Computed values

We ran HSE06 on Pd<sub>3</sub>Cu in P6<sub>3</sub>/mmc, no. 194 and found that its electronic density of states near the Fermi level (within about 0.2 eV) is 0.799 states/eV per atom.
We ran r2SCAN+SOC on the neutral Sc<sub>i</sub> defect in Sc<sub>5</sub>In<sub>2</sub>Al in I4/mmm, no. 139 (32-atom cell) and found that its electronic density of states near the Fermi level (within about 0.4 eV) is 1.024 states/eV per atom.
When the neutral Ti<sub>i</sub> defect in manganese(II) hexafluorotitanate in R-3, no. 148 (32-atom cell, from the pure elements) is calculated with r2SCAN+rVV10 (remark: doubtful: it includes the strain energy of another functional's geometry), the formation enthalpy is -0.42 eV.
We ran HSE06 on K<sub>2</sub>AcBiTe<sub>4</sub> in P2/m, no. 10 and found that its formation enthalpy is -1.19 eV atom⁻¹.
We ran PBEsol on the neutral Te<sub>i</sub> defect in ordered YTe<sub>0.5</sub>S<sub>0.5</sub> in P6<sub>3</sub>/mmc, no. 194 (32-atom cell, from the pure elements) and found that its formation enthalpy is 3.91 eV.
We ran r2SCAN+SOC on Ti<sub>10</sub>PtSb<sub>5</sub> in I422, no. 97 and found that its electronic density of states near the Fermi level (within about 0.4 eV) is 0.829 states/eV per atom.
When ScMnSi in P4/nmm, no. 129 is calculated with HSE06, the electronic density of states near the Fermi level (within about 0.4 eV) is 0.313 states/eV per atom, the spin polarization near the Fermi level is -41.74 % and the largest local magnetic moment (spin contribution) is 4.094 μ_B.
We ran r²SCAN on the Sn<sub>Al</sub> defect (next to 3 N) in ordered Ga<sub>1.5</sub>Al<sub>1.5</sub>N<sub>2</sub>As in P3m1, no. 156 (1 in 9) and found that its unit-cell edge length a is 3.431 Å, its lattice constant c is 17.34 Å, its doped-site bond distance d<sub>avg</sub>, averaged over the 3 nearest neighbours is 2.505 Å and its relative variation of the volume per atom is 3.344 %.
When the (110) surface plane of α-lithia (8.1 Å film) is calculated with PBEsol, the specific surface energy is 1.03 J/m2.
We ran HSE06 on the (110) surface plane of Ta<sub>4</sub>NbW in P4/mmm, no. 123 (6.9 Å film) and found that its electronic density of states near the Fermi level (within about 0.2 eV) is 0.781 states/eV per atom.
We ran PBEsol on the Gd<sub>Hf</sub> defect in OII-hafnium dioxide (6.25% Gd) (remark: doubtful) and found that its total spin moment per cell is 6.209 μ_B and its largest local magnetic moment (spin contribution) is 6.790 μ_B.
We ran MS1 on a (100) film of KNa2VSe4 (about 11 Å thick (on the ordered crystal's own axes), with Te for the outermost Se) and found that its calculated bandgap is 1.00 eV.
We ran PBEsol on the (001) surface of CuZrF6 in C2/m (12.4 Å film) and found that its E<sub>vac</sub> − E<sub>F</sub> is 7.86 eV.
When Ti substituting for Sc in ScNi2Ga in Fm-3m (1 in 8) is calculated with HSE06, the electronic density of states near the Fermi level (within about 0.4 eV) is 0.458 states/eV per atom.
We ran optB86b-vdW on Ti<sub>3</sub>Fe<sub>2</sub>Pd in P4/mmm, no. 123 (remark: doubtful: it includes the strain energy of another functional's geometry) and found that its formation enthalpy is -0.50 eV atom⁻¹.
We ran r²SCAN on Ni<sub>7</sub>AgAu<sub>4</sub>In<sub>4</sub> in P-43m, no. 215 and found that its reflectance at 589 nm is 48.06 %, its k at 589 nm is 2.621 and its k at 193 nm is 1.927.
We ran PBEsol on the neutral Vac<sub>Pd</sub> defect (6-fold site) in Sr<sub>3</sub>Pd<sub>7</sub>In<sub>2</sub> in C2/m, no. 12 (36-atom cell, from the pure elements) and found that its formation enthalpy is 1.92 eV.
We ran HISS on the (010) surface of Ba3MoO6 in C2/m (9.1 Å film) (remark: doubtful: it includes the strain energy of another functional's geometry) and found that its specific surface energy is 0.86 J/m2.
When Sc<sub>2</sub>WBiO<sub>8</sub> in Cmmm, no. 65 is calculated with WC, the electronic density of states near the Fermi level (within about 0.4 eV) is 0.115 states/eV per atom.
We ran PBEsol on the (001) surface plane of Ca<sub>6</sub>Pt<sub>5</sub>Au in Immm, no. 71 (22.0 Å film) and found that its E<sub>vac</sub> − E<sub>F</sub> is 2.96 eV.
We ran optPBE-vdW on Ni<sub>9</sub>Ga<sub>2</sub>As in P4/mmm, no. 123 and found that its electronic density of states near the Fermi level (within about 0.4 eV) is 0.890 states/eV per atom, its spin polarization near the Fermi level is -9.40 % and its largest local magnetic moment (spin contribution) is 0.138 μ_B.
We ran PBEsol on the (001) surface plane of thallous chloride in Fm-3m, no. 225 (12.7 Å film) and found that its EA is 2.65 eV.
We ran HSE06 on the (110) surface of TaRuCoGa in F-43m (4.3 Å film) and found that its electronic density of states near the Fermi level (within about 0.2 eV) is 0.298 states/eV per atom, its spin polarization near the Fermi level is -23.49 % and its largest local magnetic moment (spin contribution) is 1.542 μ_B.
We ran r²SCAN on a neutral Np vacancy in NpOSe in P4/nmm (24-atom cell, from the pure elements) (remark: doubtful: it includes the strain energy of another functional's geometry) and found that its formation enthalpy is 7.43 eV.